Calculated properties

compound; symmetry; method; remark; net moment [μB/atom]
hexagonal aluminium monotelluride; No. 194; rev-vdW-DF2; -; 0.00
monoclinic MnMgF4; No. 13; r2SCAN+U+rVV10; the magnetic order is undecided; 0.00
rhombohedral PbBaI4; No. 166; vdW-DF-cx; -; 0.00
triclinic LiCs2P7; No. 1; r²SCAN; -; 0.00
triclinic MnCoLaBaO6; No. 2; r2SCAN+U; -; 0.00
monoclinic VNa3Cl6; No. 14; r2SCAN+rVV10; -; 0.00
rhombohedral GaNiF6; No. 148; r2SCAN+U; -; 0.00
rhombohedral Al3Mn2La3O12; No. 146; r²SCAN; the magnetic order is undecided; 0.10
tetragonal Mo2RbF7; No. 139; r2SCAN+U; -; 0.00
Fr2KYCl6; Fm-3m; HSE06; -; 0.00
cubic Co4Fe9Si3; No. 215; r²SCAN; -; 1.59
tetragonal Ni4TbLaSb4; No. 99; r²SCAN; 4f moments left out; 0.00
cubic FeTl2LiCl6; No. 225; r2SCAN+U+rVV10; -; 0.00
Hf2Sn3O10; C2/m; r²SCAN; -; 0.00
orthorhombic MnFe2Sb; No. 63; r²SCAN; -; 0.00
orthorhombic AcLuO2Cl2; No. 26; r²SCAN; -; 0.00
tetragonal lithium aluminum ditelluride; No. 115; HSEsol; -; 0.00
trigonal Ba2C2O; No. 164; r²SCAN; -; 0.00
tetragonal Be4Na2CP2; No. 139; r2SCAN+rVV10; -; 0.00
orthorhombic GaLa2Ge2; No. 38; LDA; -; 0.00
POF3; P-3m1; PBE+D3; -; 0.00
monoclinic AlZnNi3La; No. 10; r²SCAN; -; 0.00
tetragonal MnI2·4H2O; No. 83; r2SCAN+rVV10; -; 0.00
rhombohedral BiRbSe2; No. 166; r²SCAN; -; 0.00
LuZnGe; P63/mmc; r²SCAN; -; 0.00
C14 Co2Ta; -; r²SCAN; -; 1.06
cubic LaKCs2Cl6; No. 225; r²SCAN; -; 0.00
hexagonal HgKSb; No. 194; r2SCAN+rVV10; -; 0.00
tetragonal GaMnPd2; No. 139; r²SCAN; -; 1.09
RbNbO3; P4mm; r²SCAN; -; 0.00
tetragonal ReCeSi; No. 129; PBE; -; 0.00
tetragonal TiLaCsO4; No. 129; HSE06; -; 0.00